Ag2GaAlO4 (space group P-3m1) by DFT-r2SCAN -> hole effective mass in the ab plane 1.8 mₑ, hole effective mass along [001] 3.2 mₑ
C8H9NO4S (space group No. 2) by r2SCAN+rVV10 -> hole band mass in a direction inclined at 10° to [001] 2.2 mₑ, hole effective mass at 11° from the normal to the bc plane 4.4 mₑ
KCoNp2S4 (space group Cmcm) by DFT-r2SCAN -> hole effective mass along [001] 1.6 mₑ, hole eff. mass (b direction) 9.5 mₑ, a-axis hole mass m_h,a 10 mₑ
HgPdBr6 (space group C2/m) by r2SCAN+rVV10 -> m*_h (3° off [101]) 0.77 mₑ, m*_h (4° off [10−1]) 3.4 mₑ, hole eff. mass (b direction) 7.0 mₑ
Pu2MgCs2S6 (space group No. 12) by r2SCAN+rVV10 -> m_h at 4° to [100] 1.7 mₑ, hole eff. mass (b direction) 4.4 mₑ, hole effective mass at 4° from the c* axis 18 mₑ
Y3(SeO3)4F (space group P63) by DFT-r2SCAN -> hole effective mass along [001] 7.5 mₑ
TlLiRbCl3 (space group No. 11) by r2SCAN+rVV10 -> hole eff. mass (b direction) 5.7 mₑ, m*_h (2° off [101]) 6.7 mₑ
ScCaTlCl6 (space group No. 163) by r2SCAN+rVV10 -> hole effective mass in the ab plane 0.91 mₑ, hole effective mass along [001] 0.81 mₑ